Simulation summary

[LDA] C2 N5 Nb6 Ti1 [Imm2]: density of states within about 0.4 eV of the Fermi energy = 0.443 states/eV per atom
[PBEsol] Ti4ZnRh [P4/nmm], at 8 GPa: density of states within about 0.4 eV of the Fermi energy = 0.697 states/eV per atom
[LDA] ordered Ir2Si0.5Ge0.5 [Pmn21]: density of states within about 0.4 eV of the Fermi energy = 0.535 states/eV per atom
[optB86b-vdW] Cu2 Se3 Si1 [Cm], Cm order with 50% unlike pairs: density of states within about 0.4 eV of the Fermi energy = 0.313 states/eV per atom, energy relative to the Imm2 ordering = 81.94 meV per atom